First-principles data

compound	case	method	remark	⁶⁷Zn quadrupole coupling C_Q (eQV_zz/h) [MHz]
amorphous InGaZnO4 of low density (5.53 g/cm³)	Zn atom (bonded to 4 O at 1.89 to 2.40 Å), defect-free, quenched sample 8	r2SCAN with semicore states	such values missed their lab check; a learned potential made the glass	42.2